{"formula": "Co2 Ni3", "sg": "#71", "xc": "PBEsol", "electronic DOS in a window of about ±0.2 eV centered on the Fermi energy [states/eV per atom]": 1.211, "spin polarization around the Fermi energy [%]": -74.21, "highest spin magnetic moment among all atomic sites [μ_B]": 1.632}